* bixbyite yttrium oxide, (O_i–Zr_Y) defect complex, q = +1, point group C1: r2SCAN O-O bond distance at the defect site 1.475 angstrom, total spin magnetic moment 0 Bohr magnetons
* α-Al2O3 in R-3c, interstitial O next to interstitial O, charge +2, C1 symmetry: RPBE at r²SCAN's lattice oxygen–oxygen bond distance (shortest in the defect centre) 1.367 angstrom, 2nd-shortest O-O bond length at the defect 1.370 angstrom